Relaxed structures from a DFT study of these cases:
- a 2-atom Cu cluster on bare monoclinic WO3(001)
- a single Cu adatom on bare monoclinic WO3(001)
- a 3-atom Cu cluster on bare monoclinic WO3(001)
- a 4-atom Cu cluster on bare monoclinic WO3(001)
- a 5-atom Cu cluster on bare monoclinic WO3(001)
- a 6-atom Cu cluster on bare monoclinic WO3(001)

They can include metastable forms and reference structures, such as a clean host or a free molecule. Learned potentials proposed many of the starting structures, and made any amorphous part.

A slab (Cu6O96W32), relaxed in PBEsol with the first 64 atoms held:
134
Lattice="10.4162 0 0 -0.0416 10.4161 0 0 0 34.3" pbc="T T F"
O 4.424 1.112 2
O 9.318 1.441 2.007
O 9.612 6.32 2
O 4.089 6.649 2.007
W 4.149 1.048 3.661
W 9.276 1.123 3.662
O 8.126 4.812 3.746
O 2.88 4.854 3.699
W 4.048 6.331 3.662
W 9.336 6.256 3.661
O 2.897 10.02 3.746
O 8.067 10.062 3.699
O 2.665 2.281 3.782
O 5.56 5.126 3.781
O 7.852 7.489 3.782
O 0.332 10.335 3.781
O 7.857 2.3 4.171
O 0.109 2.528 4.24
O 5.28 2.56 4.194
O 0.368 5.108 4.168
O 2.628 7.508 4.171
O 5.297 7.736 4.24
O 0.051 7.768 4.194
O 5.555 10.316 4.168
W 1.564 3.659 4.407
W 6.673 3.763 4.408
W 6.751 8.867 4.407
W 1.444 8.971 4.408
O 9.296 0.739 5.964
O 3.805 1.02 5.976
O 4.067 5.947 5.964
O 8.992 6.228 5.976
O 1.916 3.687 6.095
O 6.723 4.072 6.104
O 7.103 8.895 6.095
O 1.494 9.28 6.104
W 4.214 0.994 7.665
W 9.344 1.102 7.664
O 0.459 2.131 7.727
O 5.624 2.179 7.666
O 8.207 2.538 7.728
O 0.05 4.708 7.725
W 9.402 6.202 7.665
W 4.115 6.31 7.664
O 5.646 7.339 7.727
O 0.395 7.387 7.666
O 2.978 7.746 7.728
O 5.237 9.916 7.725
O 3.039 2.491 8.233
O 5.211 4.751 8.222
O 2.626 5.152 8.223
O 8.226 7.699 8.233
O -0.018 9.959 8.222
O 7.813 10.36 8.223
W 1.601 3.622 8.293
W 6.707 3.694 8.293
O 7.883 5.107 8.284
W 6.788 8.83 8.293
W 1.478 8.902 8.293
O 2.654 10.315 8.284
O 4.554 1.029 9.857
O 9.432 1.367 9.868
O 9.741 6.237 9.857
O 4.203 6.575 9.868
O 6.745 3.293 10.005
O 1.249 3.576 10.014
O 1.508 8.507 10.009
O 6.446 8.791 10.021
W 4.234 0.993 11.564
W 9.434 1.022 11.57
O 3.037 4.747 11.597
W 4.205 6.209 11.568
W 9.422 6.193 11.565
O 8.241 9.966 11.642
O 2.756 2.147 11.711
O 8.291 4.705 11.676
O 5.702 5.066 11.669
O 7.948 7.353 11.701
O 3.056 9.924 11.663
O 0.454 10.286 11.696
O 7.97 2.129 12.115
O 5.33 2.469 12.113
O 0.474 5.086 12.088
O 2.751 7.344 12.115
O 0.102 7.673 12.119
O 5.652 10.287 12.089
O 0.154 2.442 12.168
W 1.615 3.606 12.192
W 6.81 3.602 12.191
O 5.356 7.632 12.186
W 1.58 8.81 12.162
W 6.804 8.812 12.171
O 3.906 0.911 13.75
O 4.205 5.686 13.669
O 9.458 0.658 13.823
O 9.092 6.069 13.751
O 7.131 8.863 13.926
O 1.596 9.113 13.923
O 1.879 3.627 13.951
O 6.836 3.853 13.958
W 4.26 6.209 15.318
W 4.208 0.949 15.439
W 9.4 6.153 15.44
O 5.715 7.316 15.431
O 3.098 7.618 15.432
W 9.486 0.904 15.522
O 0.425 7.333 15.557
O 5.644 2.137 15.666
O 5.405 9.971 15.731
O 0.462 2.126 15.837
O 8.294 2.342 15.829
O 0.188 4.763 15.852
O 3.104 2.368 16.026
O 8.322 7.559 16.027
W 1.622 8.754 16.036
W 6.866 3.527 16.134
O 5.354 4.801 16.118
O 8.053 4.992 16.131
O 2.839 5.097 16.092
W 6.847 8.781 16.058
O 2.855 10.198 16.127
W 1.652 3.575 16.162
O 0.187 9.957 16.16
O 8.043 10.218 16.186
Cu 4.269 5.268 17.718
O 1.776 8.235 17.723
O 6.477 8.486 17.766
O 6.709 3.316 17.882
O 1.591 3.559 17.931
Cu 3.01 7.163 18.572
Cu 5.294 7.325 18.573
Cu 5.333 3.595 19.119
Cu 3.022 3.722 19.116
Cu 4.254 5.591 19.94

A slab (Cu6O96W32), relaxed in rev-vdW-DF2 with the first 64 atoms held:
134
Lattice="10.4162 0 0 -0.0416 10.4161 0 0 0 34.3" pbc="T T F"
O 4.424 1.112 2
O 9.318 1.441 2.007
O 9.612 6.32 2
O 4.089 6.649 2.007
W 4.149 1.048 3.661
W 9.276 1.123 3.662
O 8.126 4.812 3.746
O 2.88 4.854 3.699
W 4.048 6.331 3.662
W 9.336 6.256 3.661
O 2.897 10.02 3.746
O 8.067 10.062 3.699
O 2.665 2.281 3.782
O 5.56 5.126 3.781
O 7.852 7.489 3.782
O 0.332 10.335 3.781
O 7.857 2.3 4.171
O 0.109 2.528 4.24
O 5.28 2.56 4.194
O 0.368 5.108 4.168
O 2.628 7.508 4.171
O 5.297 7.736 4.24
O 0.051 7.768 4.194
O 5.555 10.316 4.168
W 1.564 3.659 4.407
W 6.673 3.763 4.408
W 6.751 8.867 4.407
W 1.444 8.971 4.408
O 9.296 0.739 5.964
O 3.805 1.02 5.976
O 4.067 5.947 5.964
O 8.992 6.228 5.976
O 1.916 3.687 6.095
O 6.723 4.072 6.104
O 7.103 8.895 6.095
O 1.494 9.28 6.104
W 4.214 0.994 7.665
W 9.344 1.102 7.664
O 0.459 2.131 7.727
O 5.624 2.179 7.666
O 8.207 2.538 7.728
O 0.05 4.708 7.725
W 9.402 6.202 7.665
W 4.115 6.31 7.664
O 5.646 7.339 7.727
O 0.395 7.387 7.666
O 2.978 7.746 7.728
O 5.237 9.916 7.725
O 3.039 2.491 8.233
O 5.211 4.751 8.222
O 2.626 5.152 8.223
O 8.226 7.699 8.233
O -0.018 9.959 8.222
O 7.813 10.36 8.223
W 1.601 3.622 8.293
W 6.707 3.694 8.293
O 7.883 5.107 8.284
W 6.788 8.83 8.293
W 1.478 8.902 8.293
O 2.654 10.315 8.284
O 4.554 1.029 9.857
O 9.432 1.367 9.868
O 9.741 6.237 9.857
O 4.203 6.575 9.868
O 6.75 3.26 10.005
O 1.223 3.583 10.018
O 1.512 8.475 10.01
O 6.419 8.796 10.023
W 4.216 0.996 11.568
W 9.458 0.989 11.568
O 3.076 4.699 11.595
O 5.755 5.084 11.636
W 4.235 6.176 11.567
W 9.403 6.198 11.568
O 8.277 9.916 11.633
O 2.707 2.098 11.685
O 8.338 4.65 11.678
O 7.899 7.306 11.68
O 3.104 9.866 11.662
O 0.505 10.304 11.671
O 5.287 2.501 12.136
O 0.503 5.121 12.129
O 0.061 7.703 12.141
O 5.683 10.321 12.132
O 7.939 2.065 12.156
O 0.111 2.464 12.192
W 1.598 3.61 12.202
W 6.831 3.568 12.206
O 2.721 7.28 12.157
O 5.318 7.653 12.217
W 1.604 8.775 12.178
W 6.79 8.816 12.196
O 4.281 5.636 13.689
O 9.512 0.588 13.84
O 3.851 0.901 13.773
O 9.03 6.072 13.777
O 7.157 8.831 13.943
O 1.611 9.126 13.936
O 1.898 3.588 13.958
O 6.846 3.867 13.97
W 4.267 6.157 15.344
O 3.168 7.636 15.417
W 4.204 0.937 15.46
W 9.521 0.86 15.54
W 9.395 6.145 15.463
O 5.767 7.244 15.534
O 0.476 7.271 15.525
O 5.698 2.079 15.642
O 5.377 9.911 15.734
O 8.362 2.362 15.796
O 0.525 2.061 15.876
O 0.137 4.699 15.859
O 2.78 5.128 16.035
O 3.162 2.398 16.074
O 8.376 7.583 16.105
W 1.652 8.71 16.056
W 6.845 8.762 16.117
W 6.902 3.483 16.157
W 1.659 3.574 16.185
O 5.309 4.718 16.184
O 8.009 5.014 16.185
O 0.174 9.878 16.204
O 2.838 10.205 16.188
O 8.022 10.241 16.199
O 1.812 8.142 17.733
O 6.511 8.556 17.849
O 6.763 3.21 17.905
Cu 4.557 5.313 17.859
O 1.62 3.595 17.96
Cu 3.072 7.112 18.657
Cu 5.359 7.424 18.79
Cu 3.09 3.735 19.138
Cu 5.411 3.491 19.232
Cu 4.337 5.56 20.095
